First-principles data

With r2SCAN+D3(BJ), we obtain for GaSCl [P2_1/m] a calculated direct band gap of 3.458 eV.
Calculations on PbB2Se4 [I422] with RS-DDH yield a calculated direct band gap of 2.587 eV.
Calculations on Ag2SrSeTe [P3m1] with r2SCAN-L yield a calculated direct band gap of 0.712 eV.
With DD-RSH-CAM, we obtain for C22H12Se4 [P-1] a calculated direct band gap of 3.149 eV.